Computed values

| Formula | Space group | Case | Functional | Remark | Result |
|---|---|---|---|---|---|
| Ba2SiO2S2 | P2_1/m, no. 11 | - | evGW0@r²SCAN | - | computed E_g (direct) 5.221 eV |
| C16H8F6O6S2 | P-1, no. 2 | - | RS-DDH | - | computed E_g (direct) 4.360 eV |
| magnesium zirconium tin oxide (Mg2ZrSnO6) | R3, no. 146 | - | HSE06 hybrid DFT | - | computed E_g (direct) 5.983 eV |
| SiBr3At | Pmn21 | - | HSE06+D3 | - | computed E_g (direct) 4.335 eV; hole eff. mass (directional harmonic avg.) 1.670 m_e |
| Ba4As2S | Fd-3m, no. 227 | lattice fixed to that of Ba4P2S | GGA-PBEsol | - | computed E_g (direct) 0.789 eV |
| C4H12F4O2Se2Sn2 | P-1, no. 2 | - | r²SCAN+D3(BJ)-ATM | - | computed E_g (direct) 4.229 eV |
| CBrAs | R3m, no. 160 | under biaxial strain of -0.5% in the (0001) plane | r²SCAN+D3(BJ) | - | computed E_g (direct) 3.188 eV |
| In3AlP2Sb2 | P3m1, no. 156 | (10-10) in-plane biaxial strain of +1%, no out-of-plane cell relaxation | B3PW91 | doubtful | computed E_g (direct) 0.551 eV |
| Ga3Al3Sb2PAs3 | Cm, no. 8 | uniaxial [100] strain of +3% | optB88-vdW | - | computed E_g (direct) 0.938 eV |
| C8H4N2Se2 | P2_1/c, no. 14 | under an applied pressure of 1 GPa | HSE06+D3 | - | computed E_g (direct) 3.633 eV |
| SiCl3 | R-3 | -1.6% biaxial strain in the (0001) plane | r²SCAN+rVV10 | - | computed E_g (direct) 5.782 eV |
| RbVOCl4 | C2 | - | HSE06+D3(BJ) | - | computed E_g (direct) 2.571 eV |